the gas-phase ligand exchange ScCl3 + Si(CH3)3(N(CH3)2) → Sc(N(CH3)2)Cl2 + SiCl(CH3)3 by ωB97X-D3(BJ) → d(Sc–N) of the new bond in the first product 1.93 Å, BO_Mayer(Sc–N) of the new bond in product 1 1.08, partial atomic charge (Hirshfeld) on Sc in product 1 0.68 e, length of the newly formed Si–Cl bond in the second product 2.08 Å, Mayer's bond order for the new silicon-chlorine bond in the second-listed product 1.09, Hirshfeld (stockholder) charge on the second product's Si atom 0.39 e
first intermediate of Sc–N bond scission in Sc(OH)F(H2O)-NHSc(OH)2(H2O) (ScN cluster model) by aqueous HF2⁻, 3 further explicit waters, etchant at 1 mol/L, a path on which the metal first binds the new group; at this point: with the bond whole and a new group other than water on the metal by B3LYP-D4/C-PCM → interatomic distance r(Sc-N) for the bond to the departing group 2.262 Å